{"formula": "GaAl4P4As", "sg": "Cm, No. 8", "xc": "DFT-LDA", "directionally averaged hole effective mass (harmonic mean) [mₑ]": 0.286}
{"formula": "MgZnHF3", "sg": "Cmcm", "xc": "GGA-PBE", "directionally averaged hole effective mass (harmonic mean) [mₑ]": 2.165}
{"formula": "chalcopyrite BeSnP2", "xc": "r²SCAN+D3(BJ)", "directionally averaged hole effective mass (harmonic mean) [mₑ]": 0.244, "arithmetic mean of the Voigt and Reuss shear moduli [GPa]": 56.16, "VRH Young's modulus [GPa]": 137.0, "second-order elastic constant C11 [GPa]": 135.9, "second-order elastic constant C12 [GPa]": 55.74, "second-order elastic constant C13 [GPa]": 53.72}
{"formula": "ZrGeO4", "sg": "Cmmm, No. 65", "xc": "GGA-PBEsol", "directionally averaged hole effective mass (harmonic mean) [mₑ]": 1.661, "arithmetic mean of the Voigt and Reuss shear moduli [GPa]": 107.5, "VRH Young's modulus [GPa]": 277.0}
{"formula": "SnGePCl", "sg": "Pmn21", "xc": "PBE+D2", "directionally averaged hole effective mass (harmonic mean) [mₑ]": 0.453}
{"formula": "Al3As2P", "sg": "Cc, No. 9", "xc": "GGA-PBEsol", "directionally averaged hole effective mass (harmonic mean) [mₑ]": 0.273, "excess enthalpy over a mechanical mixture of F-43m AlP and F-43m AlAs [meV atom⁻¹]": 3.105}
{"formula": "In3GaTe4", "sg": "Pm", "case": "sheet, 3 layers", "xc": "r²SCAN+rVV10", "directionally averaged hole effective mass (harmonic mean) [mₑ]": 1.244}
{"formula": "Sn3SiO8", "sg": "P2, No. 3", "xc": "r²SCAN", "remark": "doubtful", "directionally averaged hole effective mass (harmonic mean) [mₑ]": 2.263}
{"formula": "Ca2Zr2SO5", "sg": "Pmn21", "xc": "GGA-PBE", "directionally averaged hole effective mass (harmonic mean) [mₑ]": 1.357, "excess enthalpy over a mechanical mixture of Pnma CaZrO3 and Pnma CaZrS3 [meV atom⁻¹]": 45.47}
{"formula": "Mg2CdZnO4", "sg": "P3m1, No. 156", "xc": "PBE+D3", "directionally averaged hole effective mass (harmonic mean) [mₑ]": 1.073}
{"formula": "HfZr3Si2N8", "sg": "Pm, No. 6", "xc": "GGA-PBE", "remark": "doubtful", "directionally averaged hole effective mass (harmonic mean) [mₑ]": 2.824}
{"formula": "TiSn3O8", "sg": "P3m1, No. 156", "xc": "optB88-vdW", "directionally averaged hole effective mass (harmonic mean) [mₑ]": 3.344}